Ru(0001)-supported Ni5 cluster, lowest-energy non-flat-lying structure by r²SCAN+rVV10 (remark: the program warned about an electronic state) → shortest Ni-Ni distance within the cluster 2.31 Å, shortest distance to a surface Ru atom 2.39 Å, net Bader charge on the cluster 0.24 e, net Hirshfeld spin moment on the cluster 4.6 μB, adhesion energy against the free cluster frozen in this shape (positive if bound) 10.31 eV
cluster of 5 Ni atoms on the bare (0001) surface of α-Al2O3, lowest-energy non-flat-lying structure by r²SCAN+rVV10 → shortest Ni-Ni distance within the cluster 2.27 Å, shortest distance to a surface O atom 1.96 Å, net Bader charge on the cluster 0.09 e, net Hirshfeld spin moment on the cluster 5.7 μB, adhesion energy against the free cluster frozen in this shape (positive if bound) 5.77 eV
a 5-atom Ni cluster on bare β-Mo2N(001), lowest heaped or upright form by PBEsol → shortest Ni-Ni distance within the cluster 2.26 Å, shortest distance to a surface N atom 1.85 Å, net Bader charge on the cluster -0.59 e, net Hirshfeld spin moment on the cluster 0.8 μB, adhesion energy against the free cluster frozen in this shape (positive if bound) 11.53 eV